Simulation summary

When RbMgAgTe2 (I-4m2, #119) is calculated with LDA (remark: doubtful), the hole mass (harmonic mean over directions) is 0.972 m_e.
When MgZn3Si2S8 (R-3m, #166) is calculated with PBEsol, the hole mass (harmonic mean over directions) is 0.504 m_e, the shear modulus (Hill average) is 37.43 GPa, the Young's modulus (Hill average) is 98.68 GPa, the highest zone-centre vibration of the computed cell is 449.6 cm⁻¹, the energy of mixing from Mg2SiS4 and Zn2SiS4 in the Fd-3m structure is 3.138 meV/atom and the Poisson's ratio (Hill average) is 0.318.